When Hf₂CrN₃ (Immm) ((001) in-plane biaxial strain of +1.5%) is calculated with r2SCAN meta-GGA, the largest Cr–ligand distance in the first coordination shell is 2.274 Å and the strain perpendicular to the (001) plane is -0.982 %.
When Nb₅Cr (Cmmm) ((010) in-plane biaxial strain of -3.6%) is calculated with r2SCAN meta-GGA, the largest Cr–ligand distance in the first coordination shell is 2.755 Å and the strain perpendicular to the (010) plane is 6.000 %.